Computed values

Crystal; System; Theory; Result
first activated complex in the wet oxidation of the Ga-As bond of GaAs cluster Ga(OH)2(H2O)-AsH2 by H2O2 in aqueous solution; "6 further explicit waters, etchant at 1 mol/L, multistep oxidation; at this point: Ga-O forms, Ga-O breaks and 2 H transfers"; ωB97M-V/SMD//B3LYP-D4; "Ga–As(leaving group) Wiberg bond index 0.94; charge of the central Ga in Knizia's intrinsic atomic orbital scheme 1.00 e; leaving-arsenic IAO charge -0.15 e; forming-bond Ga–O Wiberg index 0.46"
2nd TS of Ga-As scission in GaAs wet etching (etchant HCl, water solvent, cluster model Ga(OH)2(H2O)-AsH2); "3 further explicit waters, etchant at 1 mol/L, its parts already together, a path on which the metal first binds the new group; at this point: H transfer"; ωB97M-V/SMD//B3LYP-D4; "Ga–As(leaving group) Wiberg bond index 0.80; charge of the central Ga in Knizia's intrinsic atomic orbital scheme 0.99 e; leaving-arsenic IAO charge 0.14 e"